DFT results

formula & functional & remark & result \\
\hline
rhombohedral Bi4Se3(0001)/cubic SrO(100) interface & r²SCAN+rVV10 with HSE06 band edges & this method failed a lab check: a barrier's change between two metals on one substrate & electron barrier 3.48 eV; hole barrier 1.29 eV \\
film of cubic CdTe(110) on rhombohedral Ca2PI(10-14) & r²SCAN+rVV10 & - & work of separation 0.548 J/m²; shortest distance across 2.59 Å; interface dipole 1.03 eV \\
film of cubic AuZn(100) on cubic SrO(100) & r²SCAN+rVV10 & - & shortest distance across 2.06 Å; interface dipole 3.45 eV \\
film of tetragonal Ti5Si4(001) on cubic SrTl(111) & r²SCAN+rVV10 & - & work of separation 1.82 J/m²; shortest distance across 2.62 Å; contact potential 0.135 eV \\